Calculations on the etch step (*Si)2(*SiH)SiH + NF2(g) → (*Si)2(*SiH)Si• + NHF2(g) (NF2• taking H) on Si(100)-(2×1):H with one H per dimer atom (A_cell = 1.18 nm²) with HSE06-D3(BJ)//r2SCAN+rVV10 (remark: its k-points omit Γ, so the gap may be too wide) yield a lowest unoccupied energy level of the slab relative to vacuum after the reaction step and removal of any gaseous product of -3.81 eV.